Calculated properties

Compound & Theory & Remark & Result \\
\hline
SnO2(110) (P42/mnm) with a BaTiO3(110) (P4mm) overlayer, lattice match 2 & r2SCAN+rVV10 & - & work of separation 1.62 J/m²; shortest distance across 2.03 Å; interface dipole -1.60 eV \\
La(001) on LiYF4(112) (scheelite structure) & r2SCAN+rVV10 & this method failed a lab check: a work of adhesion's change between two substrates & work of separation 0.670 J/m²; work of adhesion (at most twice the metal's surface energy) 0.672 J/m²; contact angle 102 degrees \\
CaF2(111) (Fm-3m) with a MgF2(110) (P42/mnm) overlayer, lattice match 2 & r2SCAN+rVV10 & - & work of separation 0.732 J/m²; shortest distance across 1.98 Å; interface dipole 1.24 eV \\
KErS2(0001) (R-3m) with a GaS(0001) (P63/mmc) overlayer & r2SCAN+rVV10 & - & work of separation 0.211 J/m²; shortest distance across 3.16 Å; interface dipole 1.96 eV \\